Calculated properties

CsRbLi2Br3Cl (space group Amm2)
functional: DFT (PBEsol)
maximum zone-centre phonon frequency ω_max of the modelled cell: 349.2 cm-1
mixing energy relative to CsRbLi2Br4 and CsRbLi2Cl4 in the Amm2 structure: 8.338 meV/atom

O2 S1 (space group P21), at 6 GPa
functional: vdW-DF-C09
computed minimum direct band gap: 1.421 eV